{"formula": "Hg3SeTe2", "sg": "C222_1, orthorhombic", "xc": "r2SCAN+D4", "remark": "doubtful: it includes the strain energy of another functional's geometry", "energy relative to the I-4m2 ordering [meV/atom]": -2.925}
{"formula": "CsRbPdHgI6", "sg": "P4/nmm, tetragonal", "xc": "hybrid DFT (HSE06)", "remark": "doubtful: it includes the strain energy of another functional's geometry", "energy relative to the I-4m2 ordering [meV/atom]": 0.769}
{"formula": "GeScInTe4", "sg": "Cmme, orthorhombic", "xc": "DFT (PBE)", "remark": "doubtful", "energy relative to the I-4m2 ordering [meV/atom]": -6.077}
{"formula": "GeSc2Te4", "sg": "Cmme, orthorhombic", "xc": "DFT (PBE)", "remark": "doubtful: it includes the strain energy of another functional's geometry", "energy relative to the I-4m2 ordering [meV/atom]": 8.143}
{"formula": "GeScBiTe4", "sg": "Cccm, orthorhombic", "xc": "hybrid DFT (HSE06)", "remark": "doubtful: it includes the strain energy of another functional's geometry", "energy relative to the I-4m2 ordering [meV/atom]": -15.45}
{"formula": "In3PAs2", "sg": "C2221", "xc": "DFT (r2SCAN)", "energy relative to the I-4m2 ordering [meV/atom]": -1.566}
{"formula": "Ga3As2Sb", "sg": "C2221", "xc": "RPBE+D3", "remark": "doubtful: it includes the strain energy of another functional's geometry", "energy relative to the I-4m2 ordering [meV/atom]": -6.234}
{"formula": "InGa2As3", "sg": "C222_1, orthorhombic", "xc": "hybrid DFT (HSE06)", "remark": "doubtful: it includes the strain energy of another functional's geometry", "energy relative to the I-4m2 ordering [meV/atom]": -5.661}
{"formula": "Al2BP3", "sg": "C2221", "case": "C2221 order", "xc": "hybrid DFT (HSE06)", "remark": "doubtful: it includes the strain energy of another functional's geometry", "energy relative to the I-4m2 ordering [meV/atom]": -82.17}
{"formula": "Zn3SeTe2", "sg": "I-4m2, tetragonal", "case": "ordered Imm2 structure", "xc": "MACE-MPA-0 (machine-learned potential)", "energy relative to the I-4m2 ordering [meV/atom]": 0.000}
{"formula": "In2AlSb3", "sg": "C222_1, orthorhombic", "xc": "DFT (PBEsol)", "energy relative to the I-4m2 ordering [meV/atom]": -4.740}
{"formula": "In3P2As", "sg": "C2221", "xc": "PBE+D3", "remark": "doubtful: it includes the strain energy of another functional's geometry", "energy relative to the I-4m2 ordering [meV/atom]": -1.539}